Simulation summary

A 2D slab of SiSSe (P3m1) (4 layers) was studied in CHGNet 0.3.0+D3(BJ) (machine-learned potential), where its cleavage energy E$_{cl}$ equals 0.41 J/m^2.

Within MACE-MPA-0 (machine-learned potential), ordered Cs$_{0.25}$K$_{0.75}$ (P4/mmm) is found to have a volume per atom of 83.6 A^3/atom.

ordered W$_{0.5}$Mo$_{0.5}$Si$_{2}$ (Cmmm) was studied in DFT-LDA, where its unit-cell parameter a equals 4.497 angstrom, its unit cell dimension b equals 7.775 angstrom and its lattice parameter c equals 4.497 angstrom.

Within HSE06@PBE, the (11-20) surface of MgZnSe2 (R3m) (6.1 Å film) is found to have an IP of 6.43 eV.